ZnBeS2 (Pna21); r²SCAN; change of the mean refractive index with pressure: 3.15 10⁻³ per GPa; largest stress-optic coefficient: 7.81 per TPa; largest acousto-optic figure of merit for longitudinal sound: 1.22 10⁻¹⁵ s³/kg; largest Brillouin figure n⁷p²/ρv: 124.7 10⁻⁹ m² s/kg